Calculated properties

orthorhombic Cu₂RuTa (space group Pmmn) by SevenNet-l3i5 (machine-learned potential) → incompressibility 194 GPa
tetragonal Zn₅Cu₄Mn (space group P4/mmm) by PET-OMat-S (machine-learned potential) → shear modulus (VRH average) 44.09 GPa, Young's modulus (Voigt–Reuss–Hill average) 116.4 GPa, elastic stiffness c11 158.0 GPa, elastic stiffness c12 65.34 GPa, elastic stiffness c13 98.64 GPa, elastic stiffness c33 127.7 GPa
hexagonal Ni₇V (space group P-6m2) by HSE06 → volume per atom 10.6 A^3/atom
cubic Cs₆TeSO₈F₂ (space group F-43m), +1.5% biaxial strain parallel to (111) by PBEsol → volume per atom 24.6 A^3/atom
triclinic PbSn₃Au₂Sr₃ (space group P1), P1 ordering, 50% unlike pairs by PET-OMAD-S (machine-learned potential) → shear modulus (VRH average) 21.40 GPa, Young's modulus (Voigt–Reuss–Hill average) 55.32 GPa, highest Gamma-point phonon wavenumber of the calculated cell 168.1 cm-1, energy per atom referenced to the Cm-ordered phase with 33% unlike pairs -4.239 meV/atom, Hill-averaged Poisson ratio 0.292, isotropic aggregate V_P 3.022 km/s
Ba2NiCu3Si2 (space group P3m1) by PBEsol (remark: without LO-TO splitting) → highest Γ-point phonon frequency 340 cm-1
Mg3N2 (space group P-3m1), +1.5% biaxial strain in the (11-20) plane by PBEsol → directionally averaged hole effective mass (harmonic mean) 0.377 m₀, total energy per atom referenced to zero strain 2.774 meV/atom, avg. in-plane stress (+ = tension) 2.846 GPa
trigonal FeBa₃Sb₂O₆ (space group P-3m1) by HSE03 → largest atomic spin magnetic moment 3.633 μ_B
tetragonal Np₂Te₅ (space group P4₂/nmc), +0.5% uniaxial strain parallel to [110] by r²SCAN → DOS within ~0.4 eV of E_F 0.879 states/eV per atom, spin polarisation in the vicinity of the Fermi level 52.41 %, largest atomic spin magnetic moment 3.655 μ_B, total energy per atom referenced to zero strain 0.076 meV/atom, applied uniaxial stress (σ > 0 for tension) 0.144 GPa
tetragonal AlAg₂BaSe₄ (space group I-42m), lattice fixed to that of BaAg₂InSe₄ by r²SCAN → mean nearest-neighbour (NN) spacing 2.619 Å, average distance from the Al site to its 4 nearest neighbors 2.415 Å
tetragonal PtZrS₄ (space group I4₁md) by HSE06 (remark: doubtful: it includes the strain energy of another functional's geometry) → formation energy from the elements -0.76 eV/atom
monoclinic HfBaS₄ (space group C2/c) by AM05 → calculated band-gap energy 1.85 eV
orthorhombic Pd₃Pt₃Zr₂ (space group Pmmm) by SevenNet-l3i5 (machine-learned potential) → frequency of the lowest Γ-point optical mode (negative values denote imaginary frequencies) 74.83 cm-1
HfZrPt2AlBi (space group I-4) by HSE06 → calculated band-gap energy 1.23 eV
scheelite-type WPbO₄ (space group I4₁/a), +1% uniaxial strain parallel to [001] by HSE06 → length of lattice vector a 5.487 Å, lattice parameter c 12.23 Å, volumetric mass density 8.205 g cm⁻³, mean nearest-neighbour (NN) spacing 1.930 Å, shortest O–neighbor distance in the first coordination shell 1.786 Å, maximum first-shell bond length around oxygen 1.786 Å; vs measured: unstrained WPbO4 (I41/a): density = 8.46 g/cm³ (given as specific gravity); unstrained WPbO4 (scheelite, I41/a): a = 5.445, c = 12.05 Å
orthorhombic Ga₂NiBa (space group Cmcm), applied [001]–[010] shear of +2.25% by HSE06 → calculated band-gap energy 0.00 eV